DFT results

formula & system & functional & remark & E_f (vs. H₂O(g), H₂(g)) [eV] \\
\hline
atomic O coadsorbed with 9.0 preadsorbed CO per nm² on Mo(321) & slab area 1.11 × 10⁻¹⁴ cm² per cell & optB88-vdW//rev-vdW-DF2 & the same calculation in rev-vdW-DF2 missed its lab check on clean surfaces; the layer rearranges into a higher form than its reference, and a lower one may exist; the layer has a lower arrangement that the search missed; the search may have missed a lower arrangement of the layer & -1.25 \\